First-principles data

| Crystal | Space group | System | Functional | Remark | Result |
|---|---|---|---|---|---|
| Br1 Cl5 Ge1 Rb2 | I4mm | - | HSE06 | - | V/N 30 A^3/atom |
| Mg2CdZn2S5 | I-4m2 | +3% biaxial strain in the (001) plane, other dimensions held | r²SCAN | - | lowest zone-center optical phonon frequency (negative if imaginary) 52.23 cm⁻¹; orientationally averaged electronic relative permittivity ε<sub>r</sub>,∞ 4.703; directionally averaged long-wavelength refractive index 2.169; extraordinary minus ordinary refractive index -0.035 |
| Cl2 Na1 | I4/mmm | - | HSE06 | - | ΔH<sub>f</sub> -1.3 eV/atom |
| Ag2 Ba1 Ni3 | P6/mmm | - | HSE06 | doubtful: a missing or small moment may come from starting with too little spin, or none; without LO-TO splitting | ω<sub>max</sub>(Γ) 230 cm⁻¹ |
| Al1 Ge1 Sb1 Se1 | P3m1 | - | HSE06+D3(BJ) | - | V/N 26 A^3/atom |
| ReMo3Se8 | P-6m2 | - | rVV10 | - | elastic stiffness c33 57.01 GPa; elastic stiffness c44 14.88 GPa; Poisson's ratio from the Hill-averaged bulk and shear moduli 0.248 |
| Al1 Pt1 Sr2 | R3m | uniaxially strained by +2% along [11-20], zero transverse strain | PBEsol | - | density of states within about 0.2 eV of the Fermi energy 0.825 states/eV per atom; mean Fermi velocity ⟨v<sub>F</sub>⟩ 4.124 10⁵ m/s; strain energy E<sub>s</sub> 1.950 meV atom⁻¹; axial stress under uniaxial loading (tensile positive) 0.936 GPa |
| Pb1 Sr2 | Fm-3m | - | PBEsol | - | calculated electronic band gap 0.3 eV |
| Hg2 Sn1 Te4 Zn1 | P-4m2 | - | HSE06 | - | calculated minimum direct band gap 0.926 eV |
| Au4 Cu1 Sn1 | Cmmm | - | HSE06 | doubtful: it includes the strain energy of another functional's geometry | ΔH<sub>f</sub> 0.0 eV/atom |
| AgSnGaF6 | P3 | - | r²SCAN | - | low-frequency dielectric constant 27 |
| F6 Mn1 Ti1 | Fm-3m | +1% strain applied along the [111] axis | PBEsol | - | maximum local spin moment 4.306 μB; strain energy E<sub>s</sub> 0.200 meV atom⁻¹; axial stress under uniaxial loading (tensile positive) 0.419 GPa |